formula & case & method & remark & result \\
\hline
2H-MoS₂ & H-C pair (Hᵢ–C_S), 2H polytype, at the measured lattice, charge -1 & r2SCAN & - & Mo Bader charge (mean of 3 atoms, 2.5 Å from defect centre) 1.30 e; S Bader charge (mean of 6 atoms, 3.1 Å from defect centre) -0.65 e; S Bader charge (one atom, 3.3 Å from the defect center) -0.63 e; S Bader charge (mean of 3 atoms, 3.5 Å from defect centre) -0.64 e; Mo Bader charge (one atom, 4.0 Å from the defect center) 1.25 e \\
clean Mo(110) surface & surface Mo atom (bonded to 10 Mo, and to Cl of the adsorbate; level with the adsorbate-free surface's top heavy atom; one of 5 alike) beside reacted TaCl5 (split into Cl3Ta (on Mo) and 2 × Cl (on Mo)), coverage 0.89 per nm² & r2SCAN on r2SCAN+rVV10 geometries & other products may be lower & ground-state Bader charge of Mo 0.11 e; Bader charge on Mo in the core-hole state, including the charge of the hole -0.32 e; difference between the highest and lowest initial-state Mo 3d5/2 shifts of like atoms 0.06 eV \\